Simulation summary

| Compound | Space group | Case | Method | Result |
|---|---|---|---|---|
| Pd(IO3)2 | Pbca | electron self-trapping | r2SCAN+rVV10 | energy gain of the trapped state over the delocalized state 0.24 eV; level position below the CBM 0.79 eV; lattice deformation energy 0.55 eV; hopping energy barrier E_hop 0.13 eV |
| chalcopyrite MgGeAs2 | - | v_As | HSE | emission linewidth at 300 K for electron capture by the 0 charge state 0.26 eV |